First-principles data

amorphous InGaZnO_x (In/Ga/Zn molar ratio 4/2/3), O atom (bonded to 2 In, 1 Ga and 1 Zn at 1.94 to 2.20 Å), undefected host, quenched structure no. 3; r²SCAN with semicore states (remark: such values missed their lab check; a learned potential made the glass); ¹⁷O quadrupole coupling C_Q (eQV_zz/h) -3.29 MHz
zinc-blende indium(III) antimonide, substitutional phosphorus impurity at the indium site (P_In); DD-RSH-CAM (remark: this method missed its lab check); lowest charge state that is stable 0.00 e
α-cristobalite SiO2(101) with 4.9 single silanols per nm², reaction O-H* + BCl3 → O-BCl2* + HCl (first ligand exchange), 1.63 nm² cell; rev-vdW-DF2//r²SCAN+rVV10 (remark: not checked against measurements; other bonds change too); reaction energy with both reactants and products at infinite separation -0.58 eV; pre-desorption reaction energy, from separated reactants to adsorbed products -0.98 eV; ΔE_des of the gaseous product 0.40 eV
diamond cubic silicon (Fd-3m), oxygen–vacancy defect pair (O_i–Vac_Si), +1 charge state, S = 1/2, near-C2v symmetry; HSE06 hybrid DFT; total spin population on the O atoms 0.07 electrons; total spin population on the Si atoms 0.94 electrons
ruthenium metal (Ru) (P63/mmc), Ge solute atom at an Ru lattice site, coherent TB on (10-11),; RPBE on r²SCAN geometries (remark: not checked against measurements); E_seg at the tighter in-plane site of the fault, negative for binding -0.597 eV
gas-phase reaction Sn(CH2SiMe3)Cl3 → SnCl3 + CH2SiMe3; a collision-limit estimate on ωB97M(2)//PBE0-D3(BJ) (remark: not checked against measurements); upper bound on log10(k∞/s⁻¹) at 200 °C -13.2; upper bound on log10(k∞/s⁻¹) at 300 °C -7.3; upper bound on log10(k∞/s⁻¹) at 400 °C -3.2
Mo (Im-3m), Hf on Mo's site; RPBE (remark: the same calculation in PBEsol missed its lab check); triply degenerate eigenvalue of the elastic dipole tensor (> 0 for dilatation of the crystal) 7.1 eV
H interstitial in amorphous In-Ga-Zn-O (In:Ga:Zn = 2:1:1), Q = -1, μ_3-hydroxo, r(M–O) = 2.06, 2.12, 2.21 Å for M = Ga, In, Zn, shortest r(H···O′) = 1.88 Å; r2SCAN meta-GGA (remark: a learned potential made the glass; this method's wavenumbers just missed their lab check); harmonic O-H stretching frequency 3440 cm⁻¹; O-H bond length 0.980 Å; Bader atomic charge of H 0.59 e
first intermediate in the aqueous cleavage of the Ge-N bond of Ge(OH)3-NHGe(OH)3 (a cluster model of the oxidised surface of a nitride of Ge) by HF2⁻, 3 further explicit waters, etchant at 1 mol/L, associative path; at this point: adduct; B3LYP-D4/C-PCM; interatomic distance r(Ge-N) for the bond to the departing group 1.830 Å; d(Ge–F) of the new bond 1.921 Å; angle θ between the newly formed bond and the bond to the leaving group (LG) 91 degrees
low-density amorphous InGaZnO4 (4.75 g/cm³), In atom (neighbours O at 2.09, 2.11, 2.12, 2.12 and 2.24 Å; nearest metal Zn at 2.98 Å), undefected host, quenched structure no. 2; r2SCAN meta-GGA (remark: not checked against measurements; a learned potential made the glass); initial-state In 1s core-level shift (CLS) from the mean In binding energy in the defect-free film 0.05 eV
SrPtAs (P63/mmc), after r2SCAN structural relaxation; r2SCAN meta-GGA; Sharvin conductance per unit area through the (0001) plane 0.158 ×10¹⁵ S/m²; Sharvin conductance per unit area through the (10-10) plane 0.597 ×10¹⁵ S/m²; Sharvin conductance per unit area through the (11-20) plane 0.619 ×10¹⁵ S/m²; Sharvin conductance per unit area through the (10-11) plane 0.558 ×10¹⁵ S/m²
unsupported 8-cation-layer (101) slab cleaved from ferroelectric o-HfO2 (Pca21), c as the polar axis, biaxial strain of +3%, OH⁻/H⁺ adsorbed on the positive/negative polar surfaces, 1 each per 39 Å²; HSE06 on r²SCAN+rVV10 geometries (remark: not checked against measurements); E_surf (mean of both faces, relative to the equally strained crystal and free H2O at 0 K) 1.2 J/m²; energy relative to the bulk monoclinic (P21/c) phase without strain and free H2O at 0 K 494.5 meV per cation; relative energy of the identically strained bulk counterpart (unstrained monoclinic P21/c bulk taken as zero) 134.2 meV per cation; reaction energy relative to the bare film per pair of charges added to the surfaces, with uptake of H2O (negative if favorable) -2.451 eV